{"compound": "Al1 Si1 Y1 (110) surface", "space_group": "Cmcm, No. 63", "system": "3.7 Å slab", "method": "DFT (PBEsol)", "density of states within about 0.2 eV of the Fermi level [states/eV per atom]": 0.793}
{"compound": "B11 ZrAg (110) surface", "space_group": "P4/nmm, No. 129", "system": "7.3 Å slab", "method": "r2SCAN meta-GGA", "density of states within about 0.2 eV of the Fermi level [states/eV per atom]": 0.857}
{"compound": "Al1 Co1 Cu1 W1 (110) surface", "space_group": "P4mm, No. 99", "system": "7.9 Å slab", "method": "DFT (PBEsol)", "density of states within about 0.2 eV of the Fermi level [states/eV per atom]": 0.839, "spin polarisation near the Fermi level [%]": -35.53, "largest spin moment on one atom [μB]": 0.938}
{"compound": "MnPtSb", "space_group": "F-43m", "system": "(110) surface, 4.4 Å film", "method": "DFT (PBE)", "density of states within about 0.2 eV of the Fermi level [states/eV per atom]": 0.728, "spin polarisation near the Fermi level [%]": 46.41, "largest spin moment on one atom [μB]": 3.985}
{"compound": "Cu3 Ni1", "system": "slab model of the (111) surface, ~8 Å thick, outermost Cu replaced by Pt", "method": "DFT (PBEsol)", "remark": "doubtful", "density of states within about 0.2 eV of the Fermi level [states/eV per atom]": 1.027}
{"compound": "ScGe", "space_group": "Cmcm", "method": "SCAN", "density of states within about 0.2 eV of the Fermi level [states/eV per atom]": 0.472, "mean Fermi velocity [10⁵ m/s]": 4.834}
{"compound": "Ba1 Ca5 (100) surface", "space_group": "C2/m, No. 12", "system": "9.8 Å slab", "method": "DFT (PBE)", "density of states within about 0.2 eV of the Fermi level [states/eV per atom]": 1.563}
{"compound": "C1 Ge3 (10-10) surface", "space_group": "P63mc, No. 186", "system": "15.6 Å slab", "method": "DFT-LDA", "density of states within about 0.2 eV of the Fermi level [states/eV per atom]": 0.188}
{"compound": "N3 Ti2 Zr1 (010) surface", "space_group": "Immm, No. 71", "system": "4.4 Å slab", "method": "DFT (PBE)", "density of states within about 0.2 eV of the Fermi level [states/eV per atom]": 0.537}
{"compound": "Al6 Nb1 Ta1 (010) surface", "space_group": "C2/m, No. 12", "system": "3.8 Å slab", "method": "r2SCAN meta-GGA", "density of states within about 0.2 eV of the Fermi level [states/eV per atom]": 0.717}
{"compound": "C3 Hf4 N1 (11-20) surface", "space_group": "R-3m, No. 166", "system": "6.6 Å slab", "method": "DFT-LDA", "density of states within about 0.2 eV of the Fermi level [states/eV per atom]": 0.334}
{"compound": "alpha-Sr2CrO4", "space_group": "I4/mmm", "method": "r2SCAN meta-GGA", "density of states within about 0.2 eV of the Fermi level [states/eV per atom]": 0.425, "spin polarisation near the Fermi level [%]": 100, "largest spin moment on one atom [μB]": 2.012}
{"compound": "Ge2 Ti1 V1 (100) surface", "space_group": "Imm2, No. 44", "system": "9.5 Å slab", "method": "DFT (PBE)", "density of states within about 0.2 eV of the Fermi level [states/eV per atom]": 0.769}
{"compound": "h-ZrRuP", "space_group": "P-62m", "system": "(10-10) surface, 11.1 Å film", "method": "r2SCAN meta-GGA", "density of states within about 0.2 eV of the Fermi level [states/eV per atom]": 0.622}
{"compound": "Ge1 Ni2 Si1", "system": "slab model of the (100) surface, ~9 Å thick, outermost Ge replaced by V", "method": "r2SCAN meta-GGA", "density of states within about 0.2 eV of the Fermi level [states/eV per atom]": 0.437, "spin polarisation near the Fermi level [%]": 31.86, "largest spin moment on one atom [μB]": 2.009}
{"compound": "Co1 Ir2", "space_group": "C2/c, No. 15", "method": "DFT (PBEsol)", "density of states within about 0.2 eV of the Fermi level [states/eV per atom]": 1.215, "spin polarisation near the Fermi level [%]": 1.13}
{"compound": "Hf1 Si4 Ti1", "space_group": "F222, No. 22", "method": "DFT-LDA", "density of states within about 0.2 eV of the Fermi level [states/eV per atom]": 0.350}
{"compound": "tantalum mononitride (TaN)", "system": "slab model of the (11-20) surface, ~7 Å thick, outermost Ta replaced by Nb", "method": "DFT-LDA", "density of states within about 0.2 eV of the Fermi level [states/eV per atom]": 0.529}
{"compound": "Al1 Zr1 (11-20) surface", "space_group": "P-6m2, No. 187", "system": "6.1 Å slab", "method": "DFT (PBE)", "density of states within about 0.2 eV of the Fermi level [states/eV per atom]": 0.697}
{"compound": "Cu1 Ge1 Hf1", "space_group": "I4/mmm, No. 139", "method": "DFT (PBE)", "density of states within about 0.2 eV of the Fermi level [states/eV per atom]": 0.273}
{"compound": "Co4 Fe5 Ni1 (110) surface", "space_group": "P4/mmm, No. 123", "system": "5.9 Å slab", "method": "r2SCAN meta-GGA", "remark": "doubtful", "density of states within about 0.2 eV of the Fermi level [states/eV per atom]": 0.474, "spin polarisation near the Fermi level [%]": -52.92}
{"compound": "NiCu5", "space_group": "C2/m", "system": "(100) surface, 6.1 Å film", "method": "DFT (PBEsol)", "density of states within about 0.2 eV of the Fermi level [states/eV per atom]": 0.490}
{"compound": "ZrTa2C3", "space_group": "P-3m1", "system": "(10-10) surface, 5.6 Å film", "method": "DFT (PBE)", "density of states within about 0.2 eV of the Fermi level [states/eV per atom]": 0.543}
{"compound": "Fe1 Pt1 Si4 (11-20) surface", "space_group": "R-3m, No. 166", "system": "3.8 Å slab", "method": "DFT (PBE)", "remark": "doubtful", "density of states within about 0.2 eV of the Fermi level [states/eV per atom]": 0.553}